When oxygen-vacancy–hydrogen complex near the amorphous SiO<sub>2</sub>/amorphous InGaZnO<sub>4</sub> interface (model no. 2) (1.2 Å into the amorphous InGaZnO4 from interface 1) is calculated with DFT (r2SCAN) (remark: one site in one model; shallow levels aren't counted; the passivant doesn't stay bonded at the defect; the defect moves or rebonds away from this site; its depth differs with its charge), the charge state stable throughout the band gap of amorphous InGaZnO<sub>4</sub> is 3 e.
We ran HISS on Sn on Ga's site near the interface of amorphous Al2O3 on amorphous InGaZnO4 (0.6 Å into the amorphous InGaZnO4 from interface 1) (remark: one site in one model; shallow levels aren't counted) and found that its charge state stable throughout the band gap of amorphous InGaZnO<sub>4</sub> is 1 e.
We ran hybrid DFT (HSE06) on Si_Ga near the a-HfO<sub>2</sub>/a-InGaZnO<sub>4</sub> interface (2.8 Å into the amorphous InGaZnO4 from interface 1) (remark: one site in one model; shallow levels aren't counted) and found that its charge state stable throughout the band gap of amorphous InGaZnO<sub>4</sub> is 1 e.